First-principles data

We ran LAK on r2SCAN geometries on an O atom (bonded to 2 Ga; 3.14 Å from the defect) at interstitial H (charge -1; as a hydroxyl; nearest metals Ga at 2.4 Å, In at 2.7 Å, Ga at 2.8 Å, Ga at 3.1 Å and Ga at 3.2 Å) in a-In-Ga-O (cation ratio In:Ga = 1:2) (remark: such values missed their lab check; a learned potential made the glass; metals trap two of the electrons, and in HSE06 such forms are almost never as stable as charge +1; includes a lasting rearrangement of the glass) and found that its C_Q(¹⁷O) is -5.13 MHz.
When a free-standing (-111) slab of monoclinic (P21/c) HfO2 with 3 cation layers (with 4 H2O taken up on each face per 44 Å² cell) is calculated with one-shot HSE06 on r2SCAN+rVV10 orbitals and geometries (remark: not checked against measurements; some molecules are loosely bound and turn easily; sensitive to the arrangement of H; the k-mesh can miss a band edge), the IP (average of both sides) is 6.30 eV and the electron affinity averaged over both surfaces is 0.62 eV.
We ran RPBE//rev-vdW-DF2 on the reaction CH3CH2I* → C2H5* + I* on Ir(111) precovered with 7.8 Cl per nm² (1.03 nm² cell) (remark: the layer rearranges into a higher form than its reference, and a lower one may exist; the barrier may be too high, as the path starts above the reactants' lowest state; the search may have missed a lower arrangement of the layer; a lower path, on which other bonds change too, may exist) and found that its reverse barrier referenced to the products adsorbed separately is 1.70 eV.
When an additional C atom in a-Ru72B28 (in one cell, at the most stable site, with nearby atoms Ru 1.97, Ru 2.00, Ru 2.03, Ru 2.03, Ru 2.11 Å away, without zero-point energy) is calculated with PBEsol on rescaled r2SCAN geometries (remark: not checked against measurements; a most stable site has a host atom moved to another place, and a lower one may have been missed; a learned potential made the glass), the E_s at the most stable site per atom (diamond reference) is 0.43 eV.